Calculated properties

r²SCAN ΔSCF on r²SCAN+rVV10 geometries predicts that a surface Zr atom (bonded to 6 O, and to F of the adsorbate; 0.8 Å below the adsorbate-free surface's top heavy atom; one of 2 alike) beside intact adsorbed ClF3 on bare, unpassivated (-111) surface of the monoclinic polymorph of ZrO2 (coverage 0.75 per nm²) (remark: its lab check passed, but had no case like this; its calibration, in a metal, may not carry over; at best metastable, as a reacted form is lower; less sure for a transition metal in a compound) has a Zr 3d5/2 core-level binding energy (CLBE, from the surface's pre-adsorption vacuum level, aligned to one measured peak) of 186.69 eV.